We ran r²SCAN on diffusion of tungsten along the Σ3 (112)[1-10] symmetrical tilt grain boundary in face-centered cubic iridium (remark: this method missed its lab check) and found that its migration energy of the W–vacancy pair on Ir sites along [1-10] is 2.07 eV and its migration energy of the W–vacancy pair on Ir sites along [11-1] is 2.21 eV.